r²SCAN+rVV10 with HSE06 band edges run on HfTe₂/monolayer antimonene contact (remark: this method failed a lab check: a barrier's change between two contacts, against spectra) finished: n-type barrier height = 1.40 eV, p-type barrier height = 0.0681 eV
r²SCAN+rVV10 run on Ni₃C(101̄4)/HfSiO₄(101) junction (remark: this method failed a lab check: work of separation) finished: work of separation per unit area = 2.09 J m-2
r²SCAN+rVV10 run on BeTe(110)/AlInN₂(010) [wurtzite (10-10)] junction, lattice match 3 finished: work of separation per unit area = 1.89 J m-2, d_min (film–substrate) = 1.61 Å, interface dipole potential step ΔV = 0.781 eV
HSE06 + spin-orbit coupling run on Ge/Si₁₋ₓGeₓ (x = 0.40625), strained to Si₀.₅Ge₀.₅ (001) finished: electron barrier from Ge into Si₀.₅₉₃₇₅Ge₀.₄₀₆₂₅ = -0.337 eV, hole barrier from Ge into Si₀.₅₉₃₇₅Ge₀.₄₀₆₂₅ = 0.581 eV, theoretical band gap E_g of Ge = 0.681 eV, theoretical band gap E_g of Si₀.₅₉₃₇₅Ge₀.₄₀₆₂₅ = 0.924 eV
HSE06 + spin-orbit coupling run on GaN/In0.1875Al0.375Ga0.4375N on GaN(0001) finished: electron barrier from GaN into In₀.₁₈₇₅Al₀.₃₇₅Ga₀.₄₃₇₅N = -0.0762 eV, theoretical band gap E_g of GaN = 3.22 eV, theoretical band gap E_g of In₀.₁₈₇₅Al₀.₃₇₅Ga₀.₄₃₇₅N = 3.20 eV
r2SCAN run on SrGa6Al6O19 (P63/mmc) finished: volumetric mass density = 5.14 g/cc, signed distance to the hull of all other phases (positive above) = 6 meV/atom, energy of cohesion = 5.71 eV atom⁻¹
r2SCAN run on Nb-W compound NbW₉ (P1̄, no. 2), (2 1 0) surface finished: surface formation energy = 3.45 J m-2
r²SCAN+rVV10 run on TaBO₄(100)/Zn₂SnO₄(101) [spinel (111)] junction finished: work of separation per unit area = 1.11 J m-2, d_min (film–substrate) = 1.93 Å, interface dipole potential step ΔV = 1.22 eV
r²SCAN+rVV10 with HSE06 band edges run on NaF(100)/AgScO₂(011̄2) heterojunction finished: hole barrier from NaF into AgScO₂ = -4.09 eV, electron barrier from AgScO₂ into NaF = 1.22 eV
r2SCAN run on protactinium hafnium nitride (PaHfN₂) (P4/mmm, no. 123) finished: volume = 13.5 A^3/atom
r²SCAN+rVV10 run on Fm-3m Co2MnGe(100) on Fm-3m MgO(100) (remark: this method failed a lab check: work of separation) finished: work of separation per unit area = 2.03 J m-2
r²SCAN+rVV10 run on fcc Co(111)/PbF₂(111) junction finished: d_min (film–substrate) = 2.10 Å, interface dipole potential step ΔV = 1.10 eV